DFT results

When an isolated Bi adatom on Rh(110) is calculated with transition-state theory on PBEsol (remark: the same calculation in r2SCAN+rVV10 missed its lab check on barriers), the hop frequency per pathway in the easiest direction at 25 °C is 670 s⁻¹, the hop frequency per pathway in the easiest direction at 100 °C is 48000 s⁻¹, the hop frequency per pathway in the easiest direction at 250 °C is 6.4e+06 s⁻¹ and the hop frequency per pathway in the easiest direction at 400 °C is 9.5e+07 s⁻¹. We ran transition-state theory on rev-vdW-DF2 with r2SCAN+rVV10's prefactor on a single Nb adatom on clean GaN(10-10) (remark: the same calculation in r2SCAN+rVV10 missed its lab check on barriers; the adatom is metastable, as it's lower once it enters or rearranges the surface; assumes that the spin changes freely along the path) and found that its hop frequency per pathway in the easiest direction at 25 °C is 3e-14 s⁻¹, its hop frequency per pathway in the easiest direction at 100 °C is 6.5e-09 s⁻¹, its hop frequency per pathway in the easiest direction at 250 °C is 0.0078 s⁻¹ and its hop frequency per pathway in the easiest direction at 400 °C is 18 s⁻¹. We ran transition-state theory on r2SCAN+rVV10 on an isolated Mn adatom on Cu(110) under 3% biaxial tensile strain (remark: not checked against measurements; the adatom is metastable, as it's lower once it enters or rearranges the surface) and found that its hop frequency per pathway in the easiest direction at 25 °C is 2e+10 s⁻¹ and its hop frequency per pathway in the easiest direction at 100 °C is 5e+10 s⁻¹. We ran transition-state theory on PBEsol with r2SCAN+rVV10's prefactor on a single Mn adatom on Au(111) under 1.5% of biaxial compression (remark: not checked against measurements) and found that its hop frequency per pathway in the easiest direction at 25 °C is 9.5e+10 s⁻¹. When one fluorine atom adsorbed on a 1T-phase PtS2 monolayer is calculated with transition-state theory on HSE06//r2SCAN+rVV10 with r2SCAN+rVV10's prefactor (remark: the same calculation in r2SCAN+rVV10 missed its lab check on barriers), the hop frequency per pathway in the easiest direction at 25 °C is 0.0086 s⁻¹, the hop frequency per pathway in the easiest direction at 100 °C is 8.8 s⁻¹, the hop frequency per pathway in the easiest direction at 250 °C is 24000 s⁻¹ and the hop frequency per pathway in the easiest direction at 400 °C is 2e+06 s⁻¹. We ran transition-state theory on r2SCAN+rVV10 on an isolated Pb adatom on Al(111) (remark: this method missed its lab check on barriers; only a scale, as the barrier is under 3 kT) and found that its hop frequency per pathway in the easiest direction at 25 °C is 2.6e+11 s⁻¹, its hop frequency per pathway in the easiest direction at 100 °C is 3.4e+11 s⁻¹, its hop frequency per pathway in the easiest direction at 250 °C is 4.5e+11 s⁻¹ and its hop frequency per pathway in the easiest direction at 400 °C is 5.2e+11 s⁻¹. When a single Mn adatom on Ag(111) with both in-plane lattice constants reduced by 3% is calculated with transition-state theory on r2SCAN+rVV10 (remark: not checked against measurements; only a scale, as the barrier is under 3 kT), the hop frequency per pathway in the easiest direction at 25 °C is 3.5e+11 s⁻¹, the hop frequency per pathway in the easiest direction at 100 °C is 4.7e+11 s⁻¹, the hop frequency per pathway in the easiest direction at 250 °C is 6.6e+11 s⁻¹ and the hop frequency per pathway in the easiest direction at 400 °C is 8e+11 s⁻¹. We ran transition-state theory on r2SCAN+rVV10 with PBEsol's prefactor on an isolated N adatom on Hf(0001) (remark: this method missed its lab check on barriers; the program warned about an electronic state; the slab's magnetism may be an artefact) and found that its hop frequency per pathway in the easiest direction at 25 °C is 8.6e-06 s⁻¹, its hop frequency per pathway in the easiest direction at 100 °C is 0.041 s⁻¹, its hop frequency per pathway in the easiest direction at 250 °C is 660 s⁻¹ and its hop frequency per pathway in the easiest direction at 400 °C is 140000 s⁻¹. When an isolated Si adatom on W(211) is calculated with transition-state theory on PBEsol (remark: the same calculation in r2SCAN+rVV10 missed its lab check on barriers), the hop frequency per pathway in the easiest direction at 25 °C is 380 s⁻¹, the hop frequency per pathway in the easiest direction at 100 °C is 41000 s⁻¹, the hop frequency per pathway in the easiest direction at 250 °C is 8.5e+06 s⁻¹ and the hop frequency per pathway in the easiest direction at 400 °C is 1.6e+08 s⁻¹. When an isolated Nb adatom on single-layer MoTe2 is calculated with transition-state theory on HSE06//r2SCAN+rVV10 with r2SCAN+rVV10's prefactor (remark: the same calculation in r2SCAN+rVV10 missed its lab check on barriers; the adatom is metastable, as it's lower once it enters or rearranges the surface), the hop frequency per pathway in the easiest direction at 25 °C is 15000 s⁻¹, the hop frequency per pathway in the easiest direction at 100 °C is 820000 s⁻¹, the hop frequency per pathway in the easiest direction at 250 °C is 8e+07 s⁻¹ and the hop frequency per pathway in the easiest direction at 400 °C is 1e+09 s⁻¹.